DFT results

B2AsSb (11-20) [R3m], 3.5 Å film; DFT-PBEsol; surface energy: 1.04 J/m2
SrGaAl (11-20) [P-6m2], 4.4 Å film; DFT (LDA) (remark: doubtful: it includes the strain energy of another functional's geometry); surface energy: 1.05 J/m2
NiSi2 [Fm-3m], In substituting for Si, 1 in 16; PET-MAD-S 1.6 (machine-learned potential); substitution energy: 0.99 eV
MgZnO2 [P-4m2], Al substituting for Mg, 1 in 8; DFT-PBE; lattice constant a: 3.280 Å; lattice constant c: 4.558 Å; mean distance from the doped site to its 4 nearest neighbours: 1.814 Å; change in volume per atom: 0.071 %
Fe9Co7 [Pm-3m], Zn substituting for Fe (next to 8 Fe), 1 in 18; DFT-PBEsol; substitution energy: 0.40 eV
Ga6N5P [P3m1], O substituting for N (site 3 of 5), 20% O; DFT-PBEsol; density of states within about 0.4 eV of the Fermi level: 0.139 states/eV per atom
GaAlAsSb [Pmm2], Ge substituting for Ga, 1 in 8; PBE+D3 (remark: doubtful: it includes the strain energy of another functional's geometry); substitution energy: 0.94 eV
TiSnSe4 [C2/m], two-dimensional crystal, 1 layer; DFT (LDA); work function: 5.78 eV
Cu2AlGaSe4 [I-4], Bi substituting for Se, 1 in 16; PBE+D3(BJ) (remark: doubtful: it includes the strain energy of another functional's geometry); substitution energy: 2.26 eV
Si2SnGe [P-4m2], neutral Li interstitial, 32-atom cell, from the pure elements; optB86b-vdW (remark: doubtful: it includes the strain energy of another functional's geometry); defect formation energy: 0.03 eV
InGaAsSb (11-20) [R3m], 6.4 Å film; DFT (LDA) (remark: doubtful); density of states within about 0.2 eV of the Fermi level: 0.102 states/eV per atom
TaNbP2 (010) [Pc], 18.7 Å film; DFT-PBEsol; surface energy: 2.54 J/m2